| Compound | Symmetry | Case | Functional | Remark | Valence band maximum below the vacuum level [eV] | experiment |
|---|---|---|---|---|---|---|
| Sr2In2O5 | C2/m | (1 0 0) facet, film thickness 19.2 Å | r2SCAN meta-GGA | - | 4.13 | - |
| BaScAuSe3 | P21/m | (0 1 0) facet, film thickness 4.1 Å | DFT-LDA | - | 5.57 | - |
| PbZnTe2 | R3m | ultrathin sheet, 2L | r²SCAN+D3(BJ) | doubtful | 5.54 | - |
| ordered InP0.5Sb0.5 | C2 | (1 0 0) facet, film thickness 4.4 Å | DFT (PBEsol) | - | 5.08 | - |
| ordered InSe0.75S0.25 | - | Ga on the In site (site 1 of 4) in a sheet, with 25% gallium | PBEsol+D3(BJ) | - | 5.96 | - |
| h-boron nitride | - | ultrathin sheet, 1 ML | rMGGAC | - | 6.17 | - |
| CaCl2 (calcium chloride) | - | (101)-oriented film, ~14 Å thick, outermost Cl replaced by I | HSE06 hybrid DFT | - | 7.12 | - |
| PbClI | P4/nmm | (1 0 0) facet, film thickness 11.8 Å | HISS+SOC | - | 7.19 | - |
| Ca2BiF | P21/c | (001) surface, 10.3 Å film | HISS | - | 4.50 | - |
| SrSn2Se3 | Pmc21 | (0 1 0) facet, film thickness 11.0 Å | DFT (PBEsol) | - | 4.41 | - |
| MnNiS4 | C2/m | ultrathin sheet, 1 ML | HSE06 hybrid DFT | - | 5.99 | - |
| rhombohedral Bi2Te3 | R-3m | sheet, 2 layers | r²SCAN+D3(BJ) | - | 5.27 | Bi2Te3 (R-3m): ionisation energy = 5.3 eV (photoemission threshold) |
| Cs2PdSb2 | Cmcm | (0 1 0) facet, film thickness 7.5 Å | r2SCAN meta-GGA | - | 2.39 | - |
| PbCdOCl2 | P21/c | (0 1 0) facet, film thickness 12.0 Å | BEEF-vdW | - | 7.35 | - |
| ordered AgAlS0.5Se1.5 | C2 | (1 0 0) facet, film thickness 10.8 Å | r2SCAN meta-GGA | - | 6.49 | - |
| MgCd2S3 | Cmc21 | (1 0 0) facet, film thickness 6.1 Å | HSEsol+SOC | - | 6.88 | - |